Compound & System & Functional & Remark & Result \\
\hline
Si vacancy with added H near the interface of SiO2 on 4H-SiC(11-20) & interface 1, depth 2.3 Å on the 4H-SiC side & HSE06 & one site in one model; the defect moves or rebonds away from this site; its rebonding leaves an atom further out short of a bond; the passivant doesn't stay bonded at the defect; its depth differs with its charge; not checked against measurements & energy change on passivation with the atomic chemical potential set by H$_{2}$ molecules and the Fermi level at the center of the 4H-SiC bandgap (negative if energy is released) -1.17 eV \\
near-interface V_O–H complex for HfO$_{2}$/SiO$_{2}$ on Si(001) in model 2 & in amorphous SiO$_{2}$, 2.6 Å from interface 1, where the upper (001) face of Si meets SiO$_{2}$ & r2SCAN & one site in one model; not checked against measurements & ΔE$_{rxn}$ for passivation (ref. molecular H$_{2}$, E$_{F}$ at Si midgap, neg. = exothermic) -0.38 eV \\
a regular Ge-Ge bond with added 2 H near the interface of nitrided GeO2 on Ge(001) & 1.1 Å into the Ge from interface 2 & HSE06 & one site in one model; not checked against measurements & ΔE$_{rxn}$ for passivation (ref. molecular H$_{2}$, E$_{F}$ at Ge midgap, neg. = exothermic) 0.58 eV \\